{"compound": "Na3H6NbO7", "space_group": "R3", "method": "MACE-MPA-0 (machine-learned potential)", "isotropic shear modulus μ (Hill approximation) [GPa]": 18.85, "E_Hill [GPa]": 48.60, "stiffness matrix element C11 [GPa]": 58.24, "stiffness matrix element C12 [GPa]": 24.95, "stiffness matrix element C13 [GPa]": 24.66, "stiffness matrix element C33 [GPa]": 85.29}
{"compound": "orthorhombic PtSi", "space_group": "Pnma", "system": "-1.2% (001) biaxial strain", "method": "r²SCAN", "remark": "doubtful: the k-mesh, or the interpolation on it, may be too coarse", "density of states within about 0.2 eV of the Fermi energy [states/eV per atom]": 0.213}
{"compound": "In3AlO6", "space_group": "R3", "system": "uniaxially strained by -0.8% along [0001]", "method": "GGA-PBE", "E_strain [meV/atom]": 0.496, "uniaxial stress (tension positive) [GPa]": -1.496}
{"compound": "ZnSiSe3", "system": "sheet", "method": "GGA-PBEsol", "theoretical band-gap energy [eV]": 0.0}
{"compound": "LiAgTa2O6", "space_group": "R3", "method": "GGA-PBEsol", "remark": "doubtful: it includes the strain energy of another functional's geometry", "formation enthalpy [eV atom⁻¹]": -2.5}
{"compound": "SnSi3C4", "space_group": "P3m1", "system": "+2.25% biaxial strain in the (0001) plane, other dimensions held", "method": "GGA-PBE", "frequency of the lowest Γ-point optical mode (negative values denote imaginary frequencies) [cm-1]": 115.4, "orientationally averaged electronic relative permittivity εr,∞": 7.961}
{"compound": "CoSi", "space_group": "Fm-3m", "method": "GGA-PBE", "volume per atom [Å³ per atom]": 13}
{"compound": "matlockite (PbFCl)", "space_group": "P4/nmm", "method": "GGA-PBE", "lattice parameter along the a axis [Å]": 4.143, "c-axis lattice parameter [Å]": 7.370, "crystallographic density Dx [g cm⁻³]": 6.869, "average nearest-neighbor distance [Å]": 2.751, "min. F–1NN distance [Å]": 2.566, "longest F–X distance (X = first-shell neighbor) [Å]": 2.566, "lab value": "a = 4.11, c = 7.233 Å (matlockite), density = 7.05 g/cm³ (matlockite)"}